First-principles data

According to DFT (r2SCAN), V substituting for Cd in Cu2CdSiS4 (Pmn21) (1 in 4) has a substitution energy of 0.01 eV. At the vdW-DF-C09 level, titanium on the germanium site in alpha-cristobalite GeO$_{2}$ (on 1 of 8 sublattice sites) (remark: doubtful: it includes the strain energy of another functional's geometry) shows a substitution energy of -4.68 eV. According to PET-OMat-S (machine-learned potential), zinc on the silver site in CuAgYCa (F$\bar{4}$3m) (on 1 of 8 sublattice sites) has a substitution energy of 0.04 eV. At the DFT (r2SCAN) level, Pb substituting for As in Cu3AsTe4 (Pmn21) (1 in 4) shows a substitution energy of -0.57 eV. According to DFT (PBEsol), hafnium on the gold site in purple gold (Al$_{2}$Au) (on 1 of 16 sublattice sites) (remark: doubtful) has a substitution energy of 3.10 eV. According to r2SCAN+D3(BJ), the P_Se defect (site 2 of 3) in Re2SSe3 (P-1) (1 in 18) has a substitution energy of 1.19 eV. According to SevenNet-0 (machine-learned potential), mercury on the gallium site (site 5 of 6) in Ga$_{6}$NP$_{3}$As$_{2}$ (Pm) (on 1 of 12 sublattice sites) has a substitution energy of 0.79 eV. At the MACE-MPA-0 (machine-learned potential) level, rubidium on the barium site in Na$_{3}$Ba$_{3}$SbBi$_{2}$ (P31m) (on 1 of 9 sublattice sites) shows a substitution energy of 1.21 eV.